According to r²SCAN, Y2SnC (R-3m) has a cell volume per atom of 22 Å3/atom.